Computed values

At the r2SCAN meta-GGA level, self-trapped holes (a peroxide at charge +2) in amorphous Ga-Zn oxide (Ga:Zn = 1:1) (EF at the bottom of the conduction band, pristine film as reference) (remark: a learned potential made the glass; not checked against measurements, and a related check on crystals missed) shows a σ of E_f over sites at EF = VBM, q = +2 of 0.47 eV.